cleavage of a bond to H in BHN(C(CH3)(NCH3))(CH3)* forming BN(C(CH3)(NCH3))(CH3)* and H* on rhodium (111)
functional: rev-vdW-DF2
remark: not checked against measurements
ΔE_rxn (species adsorbed separately): -0.42 eV

isolated neutral Mn–As atom pair, lowest electronic state found
functional: scalar-relativistic r²SCAN
E_HOMO at R = 2 Å: -4.36 eV
E_HOMO at R = 2.2 Å: -4.30 eV

gaseous Fe(CO)4(PH3)
functional: PBE0-D3(BJ)
Fe-L bond length (L bound through C): 1.775 Å
Fe-L bond length (L bound through P): 2.198 Å
intrinsic atomic orbital partial charge on the central iron: 0.44 e
Q_Bader of the central Fe: 0.61 e

isolated tellurium adatom on an unsupported 2H-WS2 monolayer
functional: rev-vdW-DF2
remark: such values missed their lab check
(+/0) CTL above the VBM: -0.25 eV
(+/0) CTL below the CBM: 2.11 eV
vacuum-aligned ε(+1/0): -6.18 eV
(0/-) CTL above the VBM: 2.11 eV
(0/-) CTL below the CBM: -0.25 eV
vacuum-aligned ε(0/-1): -3.82 eV

loss of one H atom from adsorbed Hf(NH2)Cl to the Hf/N-terminated HfN(100) surface, leaving Hf(NH)Cl* and H*
functional: RPBE//rev-vdW-DF2
remark: the program warned about an electronic state; the barrier may be too low, as DFT didn't follow the whole path
activation energy (Ea) relative to the adsorbed reactant state: 0.84 eV

loss of one H atom from adsorbed CH3CH2C to the N/Ti-terminated TiN(100) surface, leaving CH3CHC* and H*
functional: optB88-vdW//rev-vdW-DF2
remark: the same calculation in rev-vdW-DF2 missed its lab check
activation energy (Ea) relative to the adsorbed reactant state: 0.94 eV

isolated palladium adatom on an unsupported 2H-WSe2 monolayer
functional: dielectric-dependent range-separated hybrid r²SCAN
remark: such values missed their lab check
(+/0) CTL above the VBM: -0.03 eV
(+/0) CTL below the CBM: 2.61 eV
vacuum-aligned ε(+1/0): -5.80 eV

near-interfacial V_O in an amorphous HfO2/InGaZn4O7 bilayer, both layers amorphous, 6.6 Å into the amorphous InGaZn4O7 from interface 2, total charge +2, reaction: H in the O vacancy + H on a nearby anion → the vacancy + H2
functional: DFT-r2SCAN
remark: one path at one site in one model; not checked against measurements
ΔE‡ (forward): 1.65 eV
reverse activation energy: 0.90 eV
reaction energy: 0.74 eV